formula  case  functional  remark  mean bond length of F bound to 1 cation (at the polarization's positive face) [Å]  mean Bader charge of F bound to 1 cation (at the polarization's positive face) [e]  average metal–oxygen bond distance for O bonded to 3 cations at the positively poled surface [Å]  mean Bader charge q_B of μ_3-O at the surface on the positive side of the polarization [e]  avg. OH–cation bond length (CN 2, positive polar face) [Å]  mean Bader charge on OH bonded to 2 cations at the positive polar face [e]
Pca2_1 HfO2 (011) slab in vacuum (8 cation layers)  polar axis [001], HF-covered surfaces (1 HF/37 Å² each)  r2SCAN+rVV10  not checked against measurements; it may have no barrier to the lower form; only metastable  1.92  -0.71  2.10  -1.30  2.20  -0.70